DFT results

- aqueous species Pt(NH$_3$)(H$_2$O)$_3$²⁺, square planar, singlet: ωB97M-V/SMD//B3LYP-D4 with no outer waters Wiberg bond order from Pt to ammonia 0.53, lowest Wiberg bond order from Pt to water 0.30, highest Wiberg bond order from Pt to water 0.37